compound	space group	case	method	surface energy [J m⁻²]
Na5In2Ga3O10	C2/m	(151) surface	DFT (r2SCAN)	0.72